Calculated properties

When Si3GeSn2 (space group P3m1) is calculated with r2SCAN meta-GGA, the density of states within about 0.4 eV of the Fermi level is 0.149 states/eV per atom.
When orthorhombic Al1 Mn1 Si1 (space group #62) is calculated with DFT (PBEsol), the bulk modulus is 186 GPa.